| formula | case | theory | remark | molecular adsorption energy (negative if bound) [eV] |
|---|---|---|---|---|
| hydroxylated α-cristobalite SiO$_2$(101) (4.9 single silanols/nm²) | RuO4 adsorbed, 1.63 nm² cell | optB88-vdW//r2SCAN+rVV10 | not checked against measurements | -0.48 |